Calculated properties

At the DFT (r2SCAN) level, Sc4Sn3Ge (Pmm2) shows a volume of 22.7 Å³ per atom.

According to DFT (r2SCAN), Hf3Zr2NbN6 (P3m1) has an energy of formation of -1.76 eV per atom.

At the PET-OMat-S (machine-learned potential) level, Hg3ZnTe4 (Amm2, #38) shows a volume of 35.0 Å³ per atom.

According to DFT (r2SCAN), NbTa3O10 (Cm, #8) ((001) in-plane biaxial strain of +1.6%) has a calculated smallest direct gap of 2.224 eV.

According to r²SCAN+SOC, Al2NbW5 (Cmmm) has a density of states within about 0.4 eV of the Fermi level of 0.650 states/eV per atom.

At the DD-RSH-CAM level, C12H28NiP2Se4 (P21/c, #14) shows a calculated smallest direct gap of 5.780 eV.

At the PET-OMat-S (machine-learned potential) level, MoMnF6 (P63/mmc, #194) shows a lowest optical phonon at the zone centre (negative if imaginary) of -237.5 cm⁻¹.

According to DFT (r2SCAN), LaCsSi2O6 (P4/mmm, #123) (cell parameters taken from CsLaGe2O6) has a calculated smallest direct gap of 1.030 eV.